Calculated properties

| crystal | system | theory | remark | result |
|---|---|---|---|---|
| hexafluorobutadiene adsorbed on amorphous InGaZnO4 with 6.9 OH per nm² | molecular adsorption, coverage 0.86 nm⁻² | r2SCAN+rVV10 | electrons probably enter the slab's conduction band, so it's sensitive to the cell and method; a lower structure may have been missed; one small patch, and a learned potential made the glass; the surface is metastable, as it has a lower form; a bond of the surface opens | d_min(C_ads-O_surf) 1.32 Å; d_min(H···F) for O-H···F hydrogen bonds donated by the surface 2.10 Å; largest C-C bond length change, adsorbed minus free molecule 0.185 Å; largest-magnitude change in C-F bond length on adsorption (signed) 0.087 Å |
| 1,3-dimethylimidazol-2-ylidene adsorbed on bare monoclinic WO3(001) | coverage 0.92 per nm², intact | r2SCAN+rVV10 | a self-trapped state could be lower; the gap nearly closes, so it's sensitive to the cell and method | d_min(C_ads-O_surf) 1.27 Å; largest-magnitude change in C-N bond length on adsorption (signed) -0.013 Å |
| hexafluorobutadiene adsorbed on bare bixbyite In2O3(111) | molecular adsorption, coverage 0.56 nm⁻² | r2SCAN+rVV10 | electrons probably enter the slab's conduction band, so it's sensitive to the cell and method; a lower structure may have been missed; a bond of the surface opens | d_min(C_ads-O_surf) 1.35 Å; largest C-C bond length change, adsorbed minus free molecule 0.193 Å; largest-magnitude change in C-F bond length on adsorption (signed) 0.069 Å |
| thiophene adsorbed on bare RuO2(110) | molecular adsorption, coverage 0.85 nm⁻² | vdW-DF2 | - | d_min(C_ads-O_surf) 1.36 Å |
| hexafluoroacetylacetone (enol) adsorbed on Ir(111), with a quarter layer of O in fcc hollows (2×2) | coverage 0.98 per nm², intact | vdW-DF2 | a bond of the surface opens | d_min(C_ads-O_surf) 1.34 Å |
| 1,3-dimethylimidazol-2-ylidene adsorbed on TiN(111), with a full layer of O in the places of the next N, and H on one O in three | molecular adsorption, coverage 1.08 nm⁻² | r2SCAN+rVV10 | the search probably missed a loosely bound state; an idealized termination; at best metastable, as a reacted form is lower in r2SCAN+rVV10; a bond of the surface opens | d_min(C_ads-O_surf) 1.27 Å; largest-magnitude change in C-N bond length on adsorption (signed) 0.015 Å; largest C-C bond length change, adsorbed minus free molecule -0.011 Å |
| CpH adsorbed on Ru(0001), with a quarter layer of O in hcp hollows (2×2) | molecular adsorption, coverage 0.99 nm⁻² | vdW-DF2 | a bond of the surface opens | d_min(C_ads-O_surf) 1.47 Å |
| CF2 adsorbate on a bare α-MoO3(010) slab | molecular adsorption, coverage 0.77 nm⁻² | r2SCAN+rVV10 | electrons probably enter the slab's conduction band, so it's sensitive to the cell and method | d_min(C_ads-O_surf) 1.37 Å; largest-magnitude change in C-F bond length on adsorption (signed) 0.031 Å |